spinel Cr2CuS4, relaxed from I41/amd by SCAN (remark: doubtful: differences from other cells or methods may come from unequal k-meshes, smearings or other settings) -> near-EF spin polarization 62.82 %